First-principles data

Compound, Space group, Method, Density of states within about 0.4 eV of the Fermi level [states/eV per atom], Spin polarisation near the Fermi level [%], Largest spin moment on one atom [μB]
Co12Ag3Pd, P-6m2, TASK, 0.816, -68.86, 1.923